First-principles data

Crystal & System & Method & Remark & Result \\
\hline
bare monoclinic HfO$_2$(-111) slab & one impact of a neutral 25 eV Xe atom, incidence along the normal, b = 1.69 Å to O at the top and b = 0.10 Å to Hf at depth 0.9 Å below the top, aimed 0.1 Å from the highest Hf atom, slab at 0 K, depths referenced to the host's highest atom, positive below, negative above & r²SCAN molecular dynamics & the total energy wasn't well conserved; one trajectory, not a mean & projectile kinetic energy at 73.1 fs 1.39 eV; projectile kinetic energy at 107.8 fs 2.43 eV; projectile kinetic energy at 140.1 fs 2.57 eV; projectile kinetic energy at 171.7 fs 2.59 eV \\
(100) surface of silicon, initially bare with p(2×2) buckled dimers, after addition of 13.5 fluorine atoms per square nanometer & one impact of a neutral 25 eV Cl atom, incident normal to the surface, aimed at a point 0.1 Å from the highest Si atom, on a line 1.30 Å from F 0.8 Å above the top and 1.50 Å from F 0.6 Å above the top, slab at 0 K, depths below the host's highest atom, with negative values above it & r²SCAN molecular dynamics & one trajectory, not a mean & projectile kinetic energy at 58 fs 0.76 eV; projectile kinetic energy at 99.3 fs 0.07 eV; projectile kinetic energy at 140.2 fs 0.17 eV; projectile kinetic energy at 182 fs 0.31 eV; projectile kinetic energy at 263.6 fs 0.16 eV; projectile kinetic energy at 303.8 fs 0.16 eV \\